Computed values

* Mn3Ni6Zn4Sb7 (R3, #146): DFT (r2SCAN) crystallographic density Dx 7.64 g/cm^3, formation energy with respect to competing phases 35 meV/atom, energy of cohesion 3.32 eV per atom, total density of states (TDOS) at EF 0.36 per eV per atom
* Ba2Fe3O6Te (P42/mmc, #131): DFT (r2SCAN) crystallographic density Dx 4.36 g/cm^3, formation energy with respect to competing phases 0 meV/atom, energy of cohesion 5.20 eV per atom
* CaSn2P2 (R-3m): DFT (r2SCAN) crystallographic density Dx 4.58 g/cm^3, formation energy with respect to competing phases -17 meV/atom, energy of cohesion 3.67 eV per atom, total density of states (TDOS) at EF 0.071 per eV per atom
* PbSn2Br2F4 (C2/m, #12): vdW-DF-cx crystallographic density Dx 5.99 g/cm^3
* BaZnSbAs (P4/nmm, #129): DFT (r2SCAN) crystallographic density Dx 6.03 g/cm^3, formation energy with respect to competing phases 20 meV/atom, energy of cohesion 3.07 eV per atom, total density of states (TDOS) at EF 0.09 per eV per atom
* C2H3O2Cl (P21, #4): r2SCAN+D4 crystallographic density Dx 1.50 g/cm^3, formation energy with respect to competing phases 416 meV/atom
* NaEuAlNbO6 (Cm): DFT (r2SCAN) crystallographic density Dx 5.85 g/cm^3, formation energy with respect to competing phases 53 meV/atom, energy of cohesion 6.00 eV per atom, total density of states (TDOS) at EF 0.08 per eV per atom
* LaBiO2Te (I4mm, #107): r2SCAN+rVV10 crystallographic density Dx 8.03 g/cm^3, formation energy with respect to competing phases 33 meV/atom, energy of cohesion 5.16 eV per atom
* YFeO3 (YFO) (P63/mmc, #194): r2SCAN+U crystallographic density Dx 5.07 g/cm^3, formation energy with respect to competing phases 42 meV/atom; vs lab value: YFeO3 (perovskite, Pnma): density 5.667 g/cm³ (from unit-cell volume)
* LiBa4W2N7 (P2/c, #13): r2SCAN+rVV10 crystallographic density Dx 6.65 g/cm^3, formation energy with respect to competing phases -45 meV/atom, energy of cohesion 5.49 eV per atom
* SrPt(CN)2 (R-3m, #166): DFT (r2SCAN) crystallographic density Dx 4.44 g/cm^3, formation energy with respect to competing phases 303 meV/atom, energy of cohesion 5.73 eV per atom
* LaBi3O4Te2 (Cmcm, #63): r2SCAN+D4 crystallographic density Dx 8.74 g/cm^3